First-principles data

optB88-vdW run on Ag5PdSn2 in I4/mmm (remark: doubtful: it includes the strain energy of another functional's geometry) finished: energy of mixing from Pd3Sn and Ag3Sn in the Pm-3m structure = 5.672 meV/atom